DFT results

1. Bi2In2O7 (No. 227): r2SCAN in-plane strain ε at the best symmetry-conserving match to a cubic LaAlO3(001) substrate 0.50 %, smallest coincidence cell area on a cubic LaAlO3(001) substrate with at most 2% lattice mismatch 57 Å², film strain for the best simple lattice match to cubic LaAlO3(001) without symmetry breaking 0.50 %, epitaxial strain on cubic LaAlO3(001) (best simple lattice match) 0.5 %
2. Bi2Ir2O7 pyrochlore: r2SCAN in-plane strain ε at the best symmetry-conserving match to a cubic LaAlO3(001) substrate 3.7 %, film strain for the best simple lattice match to cubic LaAlO3(001) without symmetry breaking 3.7 %, epitaxial strain on cubic LaAlO3(001) (best simple lattice match) 3.7 %
3. Bi2O12Re3 (No. 123): r2SCAN in-plane strain ε at the best symmetry-conserving match to a cubic LaAlO3(001) substrate 0.90 %, smallest coincidence cell area on a cubic LaAlO3(001) substrate with at most 2% lattice mismatch 14 Å², film strain for the best simple lattice match to cubic LaAlO3(001) without symmetry breaking 0.90 %, epitaxial strain on cubic LaAlO3(001) (best simple lattice match) 0.9 %